Computed values

## InCo₂Zr₂ [P4/mbm]
GGA-PBE results
net magnetic moment μ: 0.00 μB/atom

## CrYLiO₄ [P2₁/c]
PBE+U results
net magnetic moment μ: 0.29 μB/atom

## Mn6InSnC2 [P4/mmm]
rSCAN results
net magnetic moment μ: 1.67 μB/atom

## VWNb₂O₈ [Cmm2], -1.5% biaxial strain in the (001) plane
GGA-PBEsol results
net magnetic moment μ: 0.20 μB/atom